First-principles data

HSE06 ΔSCF on r2SCAN geometries gives a Ga atom (neighbours O at 1.80, 1.80, 1.86 and 1.88 Å; nearest metal In at 2.91 Å; 2.94 Å from the defect) at an O vacancy (charge +2; the missing O was bonded to 1 In and 2 Ga; nearest metals Ga at 2.6 Å, In at 2.7 Å, In at 2.9 Å, Ga at 2.9 Å and Ga at 3.5 Å) in amorphous In-Ga-O with In:Ga = 2:1 (remark: not checked against measurements; a learned potential made the glass; includes a lasting rearrangement of the glass; without the cell's charged background, about 0.2 eV higher per unit of positive charge) a core-level Ga 2p binding-energy shift (relative to its element's mean in the defect-free film) of -0.19 eV.

r2SCAN meta-GGA predicts that the B_Ga–Be_i complex in GaN (gallium mononitride) (charge 0, C1 but nearly Cs symmetry, local vibrational mode: the 7th highest of 13, mostly of atoms other than the defect's B and Be, in a phonon gap) (remark: its lab check passed, but had no case like this) has a harmonic wavenumber of 506 cm-1.

DFT (PBEsol) predicts that a rutile TiO2/ZrO2 (100) superlattice (P2 structure, 7/1 cation layers per period, no external stress, axes as in undistorted rutile) (remark: the same calculation in PBEsol on the r2SCAN+rVV10 structure missed its lab check; the rutile cell can't hold a distortion that may lower it) has an optical permittivity along a of 6.93, an optical permittivity along b of 6.97 and an optical permittivity along c of 7.97.

r2SCAN meta-GGA predicts that an extra In atom in amorphous LaAlO3 (charge +2, mean over cells' lowest sites) (remark: a learned potential made the glass) has a Bader charge of In of 1.32 e and a net spin moment of 1 μB.

RPBE ΔSCF on r2SCAN+rVV10 geometries predicts that a Ga atom (bonded to 3 C, and to 3 W of the surface) of intact adsorbed GaEt3 on bare W(110) (coverage 0.88 per nm²) (remark: not checked against measurements; at best metastable, as a reacted form is lower) has a core-level Ga 2p3/2 binding-energy shift (relative to Ga bonded to 3 C in gaseous GaEt3, after adding the adsorbate-free surface's work function) of -1.97 eV.

PBEsol on HSE06 geometries predicts that C on N's site next to Ge on Al's site in wurtzite AlN [P63mc] (charge -1, spin 1/2, about Cs symmetry, nucleus: Al with 4 N at 1.86 to 1.92 Å, 3.15 Å from the atom with the most spin) (remark: this charge is never the stable one; the isotropic part lacks core polarization) has an isotropic ²⁷Al hyperfine coupling a of 17.5 MHz and an axial ²⁷Al hyperfine coupling b (A∥ = a + 2b) of 1.43 MHz.

HSE06 hybrid DFT gives the Mg_B–Mg_B complex in c-boron nitride (charge 0, spin 1, about C2v symmetry, nucleus: N with 3 B at 1.50 to 1.51 Å and 1 Mg at 1.81 Å, 3.05 Å from the atom with the most spin, mean of 4 alike) (remark: probably depends on the cell's size) a principal ¹⁴N hyperfine value (smallest in size) of -0.46 MHz, a principal ¹⁴N hyperfine value (middle in size) of -0.56 MHz, a principal ¹⁴N hyperfine value (largest in size) of 6.30 MHz and a core-polarization part of the isotropic ¹⁴N hyperfine coupling of -2.39 MHz.

ωB97M-V/C-PCM//B3LYP-D4 gives aqueous-phase scission of the germanium–oxygen bond in Ge(OH)3-OGe(OH)3 (a molecular model for GeO2) by the OH⁻ ion (extra explicit waters: 2, etchant: 1 M, mechanism: associative) (remark: this method missed its lab check; the change with temperature is unreliable) a log10 of the Eyring rate per bond in s⁻¹ (80 °C, 1 mol/L of etchant) of 7.9.

r2SCAN meta-GGA gives Rh_Mo in orthorhombic Mo2C (molybdenum hemicarbide) [No. 60] a Bader charge of Rh of -0.12 e, a magnetic moment of Rh of 0 μB, a relaxation volume of -0.9 Å³ and a shortest Rh-C distance of 2.08 Å.

r2SCAN meta-GGA predicts that an In atom (bonded to 7 O; to 6 O without the defect; 2.58 Å from the defect) at interstitial H (charge +1; as a hydroxyl; nearest metals Zn at 2.3 Å, Ga at 2.4 Å, In at 2.6 Å, Ga at 3.0 Å and In at 3.0 Å) in non-crystalline In–Ga–Zn oxide with [In]:[Ga]:[Zn] = 3:2:1 (remark: not checked against measurements; a learned potential made the glass; without the cell's charged background, about 0.2 eV higher per unit of positive charge; with the core hole its sign may differ) has an initial-state In 1s binding-energy shift (relative to its element's mean in the defect-free film) of 0.52 eV and an initial-state In 1s binding-energy shift (relative to the same atom without the defect) of 0.14 eV.

r2SCAN meta-GGA gives N at the Σ11 (113)[1-10] symmetric tilt grain boundary of fcc Ag (one solute per 0.70 nm² of boundary area) (remark: only its sign was checked against measurements) a Rice-Wang change in the work of separation per solute atom (negative if embrittling) (solute at its most stable site on either fracture surface) of -0.13 eV and a change in the work of separation per area (solute at its most stable site on either fracture surface) of -0.03 J/m².

r2SCAN meta-GGA gives the 24 In atoms in amorphous In-Ga-Zn oxide (In:Ga:Zn = 2:1:3) (defect-free, quenched sample 5) (remark: such values missed their lab check, which had only other elements; a learned potential made the glass) a mean size of the quadrupole coupling C_Q of ¹¹⁵In (over all) of 187 MHz, a mean size of the quadrupole coupling C_Q of ¹¹⁵In (over the 10 bonded to 5 O) of 209 MHz and a mean size of the quadrupole coupling C_Q of ¹¹⁵In (over the 12 bonded to 6 O) of 160 MHz.

RPBE on r2SCAN geometries gives Mg_i in orthorhombic TiSi (titanium monosilicide) [No. 62] (remark: not checked against measurements; it pushes an atom of Si off its site) a solution energy (against bulk Mg) of 5.29 eV.

DD-PBE0 + transition-state theory with r2SCAN prefactors gives interstitial H in amorphous In-Ga oxide (In:Ga = 1:1) (mean over samples) (remark: a learned potential made the glass; the activation energy is too high, to judge by measurements) a log10 of the defect's diffusivity in cm²/s (charge +1, at 100 °C) of -20.0 and a log10 of the defect's diffusivity in cm²/s (charge +1, at 200 °C) of -15.9.

r2SCAN+rVV10 gives antipolar ZrO2 (Pbca) with Al at 6.25% of cation sites and 1.56% of O sites left vacant for charge compensation, dopants filling neighbouring cation planes sequentially, planes normal to c of the polar phase (fully relaxed Zr30Al2O63 supercell) a volume per cation site of 33.23 Å³.

PBEsol ΔSCF on r2SCAN+rVV10 geometries gives a C atom (bonded to 3 H and C) of intact adsorbed EtNH2 on bare Si(100), with buckled dimers (p(2×2)) (coverage 0.85 per nm²) (remark: not checked against measurements) a core-level C 1s binding-energy shift (relative to C bonded to 3 H and C in gaseous EtNH2) of 0.16 eV.